Calculations on a Rh(001) coating on LaAlO3(10−14) with r2SCAN+rVV10 yield an interfacial distance of 1.75 angstrom.